r²SCAN predicts that a (11-22) slab of Hf₂ZrTaFe₈ (space group P3m1) has a surface formation energy of 2.57 J/m^2.

r²SCAN predicts that a (11-20) slab of barium manganite (space group P-6m2) has a surface formation energy of 1.10 J/m^2.

r²SCAN predicts that a (1 2 0) slab of Cs₃₅Au₃₆ (space group Pmm2) has a surface formation energy of 0.21 J/m^2.

r2SCAN+rVV10 gives a (0 0 1) slab of Cs₁₂TiPb₅Sn₃S₄ (space group P1) a surface formation energy of 0.14 J/m^2.

r²SCAN predicts that a (0 0 1) slab of cobalt diselenide (space group Pbca) has a surface formation energy of 0.41 J/m^2.

r²SCAN gives a (10-11) slab of vanadium nitride (space group P-62m) a surface formation energy of 2.27 J/m^2.

r²SCAN predicts that the (210) surface of Ti2BC (space group Pmma) has a surface formation energy of 2.24 J/m^2.

GGA-PBEsol gives a (1 0 2) slab of LaCoC (space group P4₂/mmc) (spin-unpolarized) a surface formation energy of 1.21 J/m^2.